{"formula": "α-cristobalite SiO2(101) with 4.9 single silanols per nm²", "case": "etch step (*NH)Si(CH3)3 + HF(g) → *NH2 + SiF(CH3)3(g) (HF breaking the last Si-N back bond), 1.63 nm² cell", "xc": "HSE06-D3(BJ)//r2SCAN+rVV10 with a CCSD(T) cluster correction", "remark": "not checked against measurements; a proton is already shared or passed in the adsorbed state", "adsorption energy of the pre-reaction complex (negative if exothermic) [eV]": -0.60}
{"formula": "(0001) surface of β-Si3N4 terminated by F (6.0 nm⁻²) and NH (6.0 nm⁻²)", "case": "etch step (*N)SiF3 + CH3F(g) → *N(CH3) + SiF4(g) (CH3F breaking the last Si-N back bond; once the site has reacted with 2 HF), simulation box with 1.50 nm² in-plane area", "xc": "HSE06-D3(BJ)//r2SCAN+rVV10 with a ωB97M-V cluster correction", "remark": "not checked against measurements", "adsorption energy of the pre-reaction complex (negative if exothermic) [eV]": -0.36, "E(separated products) − E(separated reactants) [eV]": -0.71, "reaction energy from separated reactants to adsorbed products [eV]": -1.03, "desorption energy E_des of the volatile product [eV]": 0.32}
{"formula": "otherwise hydrogen-terminated Ge(110) surface", "case": "reaction SiF4(g) → SiF3* + F* (dissociative adsorption) at two bonded surface atoms (bare Ge and bare Ge), slab model with a 1.36 nm² lateral cell", "xc": "RPBE//r2SCAN+rVV10", "remark": "not checked against measurements", "precursor-state adsorption energy before reaction (negative = bound) [eV]": 0.19, "E_rxn (product vs. separated reactants) [eV]": 0.17}
{"formula": "F-terminated Si(110) (one F per surface Si atom)", "case": "etch step (*Si)(*SiF)SiF2 + H2O(g) → (*Si)SiF2(OH) + *SiHF (H2O breaking the Si-Si chain bond; once the site has reacted with 1 F2), simulation box with 1.25 nm² in-plane area", "xc": "HSE06-D3(BJ)//r2SCAN+rVV10 with a ωB97M-V cluster correction", "remark": "not checked against measurements", "adsorption energy of the pre-reaction complex (negative if exothermic) [eV]": -0.47, "energy of reaction (infinitely separated reactants to product) [eV]": -0.92}